Simulation summary

| compound | symmetry | system | method | remark | result |
|---|---|---|---|---|---|
| boron nitride | F-43m | manganese-for-boron substitution (Mn_{B}) | r2SCAN meta-GGA | this charge state isn't settled | r_min(Mn–N), charge state q = +1 1.74 Å; Mn displacement from the ideal lattice site, charge state +1 0.02 Å; r_min(Mn–N), charge state q = 0 1.77 Å; Mn displacement from the ideal lattice site, charge state 0 0.01 Å |
| fourth transition state in the aqueous cleavage of the Si-N bond of Si(NH2)(OH)2-NH2 (a cluster model of silicon nitride) by OH⁻ | - | 3 further explicit waters, etchant at 1 mol/L, associative path; at this point: Si-N breaks | ωB97M-V/SMD//B3LYP-D4 | - | Wiberg bond order (WBO) of the silicon–nitrogen bond to the leaving group 0.22; q_IAO(central Si) 1.80 e; IAO atomic charge on the departing N atom -0.79 e |
| wurtzite GaN | P63mc | vacancy of Ga next to interstitial F, net spin 1 μB at charge +1 and 2 μB at charge 0 | r2SCAN meta-GGA | the spin is unsure; may be a broken-symmetry spin state; the same atoms are lower as another defect; such values missed their lab check | Franck–Condon energy E_FC in final charge state +1, from the ground-state geometry of initial charge state 0 0.34 eV; Huang–Rhys factor for lattice relaxation after the charge-state change 0 → +1, evaluated in charge state +1 7.8; effective phonon energy ħΩ in charge state +1, along the +1/0 configuration coordinate 32 meV; Franck–Condon energy E_FC in final charge state 0, from the ground-state geometry of initial charge state +1 0.33 eV; Huang–Rhys factor for lattice relaxation after the charge-state change +1 → 0, evaluated in charge state 0 7.6; effective phonon energy ħΩ in charge state 0, along the +1/0 configuration coordinate 31 meV |
| oxygen vacancy (V_O) close to the interface between amorphous La2O3 and amorphous HfO2 | - | 3.2 Å from interface 2 in a-HfO2, coordinated by 3 Hf | HISS | one site in one model; not converged with the cell's size; a lower structure may be missing; the same calculation in HSE06 missed its lab check | U_eff = E(q+1) + E(q−1) − 2E(q) at q = +1 -0.04 eV |